Calculated properties

Q: What does GGA-PBE give for CdZn2O3 [Cm] (+2.25% uniaxial strain along [100])?
A: The volume is 13.8 Å³/atom.